formula  case  theory  remark  ionisation energy (face near the dopants) [eV]  ionisation energy (far face) [eV]  electron affinity (face near the dopants) [eV]  electron affinity (far face) [eV]  calculated band gap (counting any surface states) [eV]
freestanding (101)-oriented tetragonal ZrO<sub>2</sub> (P42/nmc) thin film with a thickness of 6 cation layers  hkl with respect to a = 3.6 Å, b = 3.6 Å, c = 5.2 Å, bare surfaces, 1 Hf on Zr sites per 45 Å² supercell, dopants in cation layer 2 from the surface  one-shot HSE06 on r2SCAN+rVV10 orbitals and geometries  not checked against measurements; the k-mesh can miss a band edge  7.89  7.88  2.43  2.42  5.46